Calculated properties

methylated amorphous SiO₂ as a model for SiOCH, with 2.8 Si–CH₃ nm⁻² and 1.4 OH nm⁻², reaction C3H9Si* + HNMe2 → C5H15NSi + H* (HNMe2 = dimethylamine) at a full inhibitor layer of (dimethylamino)trimethylsilane (bound by SiMe3(NMe2) + H* → SiC3H9* + C2H7N; 0.7 per nm²), 1.45 nm² cell, gas at 10 Pa
functional: transition-state theory on optB88-vdW//r2SCAN+rVV10
remark: r2SCAN+rVV10 missed its lab check on layers' densities and losses; one patch of a glass that a learned potential made; the slab may have a lower form
Ea for desorption of the gaseous product (Arrhenius, 250 °C): 0.82 eV
log10(k_des/s⁻¹) of the gaseous product at 250 °C: 10.3

4H-SiC(0001), with one OH on each top Si atom, reaction Mo(PhEt)2 → Mo(PhEt)* + PhEt (Mo(PhEt)2 = bis(ethylbenzene)molybdenum), 0.98 nm² cell, gas at 10 Pa
functional: transition-state theory on rev-vdW-DF2//r2SCAN+rVV10
remark: not checked against measurements; on the hexagonally stacked one of this polytype's two terraces; the path was followed in a higher electronic state
Ea for desorption of the gaseous product (Arrhenius, 250 °C): 0.50 eV
log10(k_des/s⁻¹) of the gaseous product at 250 °C: 12.4

a-HfO₂ (6.7 OH/nm²), reaction OH* + OctSH → C8H17S* + H2O (OctSH = 1-octanethiol), 2.39 nm² cell, gas at 10 Pa
functional: transition-state theory on ωB97M-V//r2SCAN+rVV10
remark: not checked against measurements; one patch of a glass that a learned potential made
Ea for desorption of the gaseous product (Arrhenius, 250 °C): 0.84 eV
log10(k_des/s⁻¹) of the gaseous product at 250 °C: 8.6

bare W(110) slab, reaction C3H7O* + H2O → iPrOH + OH* at a full inhibitor layer of isopropanol (bound by iPrOH → C3H7O* + ½ H2; 4.0 per nm²), 1.48 nm² cell, gas at 10 Pa
functional: transition-state theory on r2SCAN+rVV10
remark: this method missed its lab check on layers' densities and losses
Ea for desorption of the gaseous product (Arrhenius, 250 °C): 1.03 eV
log10 of the frequency factor for desorption of the gaseous product in s⁻¹ at 250 °C: 18.4
log10(k_des/s⁻¹) of the gaseous product at 250 °C: 8.5

bare noncrystalline Al₂O₃, reaction Ru(PhEt)(Et-chd) → Ru(PhEt)* + Et-chd (Ru(PhEt)(Et-chd) = (1-ethyl-1,4-cyclohexadiene)(ethylbenzene)ruthenium), 1.11 nm² cell, gas at 10 Pa
functional: transition-state theory on HSE06-D3(BJ)//r2SCAN+rVV10
remark: not checked against measurements; one patch of a glass that a learned potential made
Ea for desorption of the gaseous product (Arrhenius, 250 °C): 0.97 eV
log10(k_des/s⁻¹) of the gaseous product at 250 °C: 7.4

wurtzite CoO(0001) with 5.7 bridging OH per nm² (a model of cobalt's native oxide), reaction Ru(tmm)(CO)3 → C7H5O3Ru* + H* (by C-H scission, and then H2O leaves to the gas; Ru(tmm)(CO)3 = tricarbonyl(trimethylenemethane)ruthenium) at a full inhibitor layer of ethanol (bound by EtOH + OH* → C2H5O* + H2O; 5.7 per nm²), less one molecule per cell,, 1.40 nm² cell, gas at 10 Pa
functional: transition-state theory on r2SCAN+rVV10
remark: not checked against measurements; other bonds change too; the inhibitors move aside, over an unknown barrier; with estimated vibrations
Ea for desorption of the gaseous product (Arrhenius, 250 °C): 1.28 eV
log10 of the frequency factor for desorption of the gaseous product in s⁻¹ at 250 °C: 16.8
log10(k_des/s⁻¹) of the gaseous product at 250 °C: 4.4